Ru4FeGa5 (P4/mmm), (110) surface, 8.4 Å film
functional: PET-OMat-S (machine-learned potential)
E_surf: 1.42 J m⁻²

CaPd4Ge2 (P42/mnm)
functional: PBEsol
V/N: 16.8 A^3/atom

cubic Mg4Bi3 (I-43d), neutral Mg_Bi defect, simulation box of 28 atoms
functional: r2SCAN
density of states within about 0.4 eV of the Fermi energy: 0.301 states/eV per atom

rhombohedral CsICl6 (R-3m), S_Cl defect, 1/24 substitution
functional: HSE06
calculated HOMO-LUMO gap: 1.606 eV
M_tot per cell: 1 μ_B
maximum local spin moment: 0.718 μ_B

Pb7S5SeTe (Imm2), neutral S vacancy (site 2 of 5), 28-atom cell
functional: r2SCAN
average outward relaxation of the first-neighbor shell around the defect: -0.061 Å
largest host-atom relaxation distance: 0.117 Å

monoclinic Au7AgSn2Sb2 (C2/m), neutral v_Sb defect, simulation box of 24 atoms
functional: PBEsol
density of states within about 0.4 eV of the Fermi energy: 0.386 states/eV per atom

La3Co2Ni4 (C2/m), Y substituting for La (site 2 of 2), 1 in 9
functional: LDA
density of states within about 0.4 eV of the Fermi energy: 0.956 states/eV per atom

rhombohedral Mg4PtSi2 (R-3m), Ag_Pt defect, 1/4 substitution
functional: MS-B86bl
density of states within about 0.4 eV of the Fermi energy: 0.318 states/eV per atom

hexagonal RuCo2Ni (P-6m2)
functional: r2SCAN
density of states within about 0.4 eV of the Fermi energy: 0.991 states/eV per atom
electron spin polarization in an energy window around E_F: -26.94 %
maximum local spin moment: 1.918 μ_B

trigonal KMnSbI6 (P312)
functional: r2SCAN
E_form: -0.97 eV per atom

monoclinic Sn2Si4C3Ge3 (Pm)
functional: HSE06
remark: doubtful
density of states within about 0.4 eV of the Fermi energy: 0.178 states/eV per atom

trigonal Hf2NbC3 (P-3m1), neutral v_Hf defect, simulation box of 24 atoms
functional: LDA
density of states within about 0.4 eV of the Fermi energy: 0.311 states/eV per atom

hexagonal Ca3PdIn3Ge2 (P-62m), (10-10) facet, 18.9 Å slab
functional: optB88-vdW
remark: doubtful
density of states within about 0.2 eV of the Fermi energy: 0.434 states/eV per atom

monoclinic Sr3MgIn (C2/c), Si_In defect, 1/6 substitution
functional: r2SCAN
substitution energy: 0.54 eV

orthorhombic InAl2NP2 (Imm2), (100) facet, 7.5 Å slab
functional: HSE06
ionization energy: 6.11 eV

hexagonal cadmium(II) oxide (P6_3mc), neutral O_i defect, simulation box of 32 atoms
functional: PBEsol
calculated HOMO-LUMO gap: 0.000 eV